DFT results

r2SCAN shifted to the HSE06 gap + spin-orbit coupling run on AgBi2SbO6 (R3) finished: direct absorption onset at α = 1 μm⁻¹ = 3.39 eV, theoretical absorption onset relative to the band gap = 0.09 eV, direct absorption onset at α = 10 μm⁻¹ = 3.50 eV, α at 589 nm (direct transitions only) = 0.00 per μm, ideal PCE at 0.5 μm absorber thickness (direct transitions only) = 1.7 %
r2SCAN meta-GGA run on La3Ru (Pnma) finished: incompressibility = 38 GPa
r2SCAN meta-GGA run on La2Mg6Ge3 (P-62m) finished: λ_dip (reflectance) = 480 nm, dip reflectivity R_dip = 51 %
HSE06 hybrid DFT run on Cu2HfSeS2 (C2/m) finished: theoretical minimum direct energy gap = 1.80 eV, bandgap calculated with spin–orbit coupling (SOC) = 1.48 eV, theoretical direct band gap with SOC = 1.76 eV